First-principles data

Crystal  System  measured  Method  Remark  Result
stishovite (silicon dioxide)  -  density 4.29 g/cm³ (stishovite (rutile structure), 298 K), a = 4.179, c = 2.665 Å (stishovite, 298 K, X-ray diffraction)  DFT-PBEsol  -  density 4.180 g cm⁻³; average nearest-neighbor distance ⟨dNN⟩ 1.774 angstrom; lattice constant a 4.210 angstrom; lattice parameter c 2.693 angstrom; average nearest-neighbor distance at the 6-coordinate Si site 1.790 angstrom
WHfSTe3  2D form  -  DFT (LDA)  doubtful  work function Φ 5.2 eV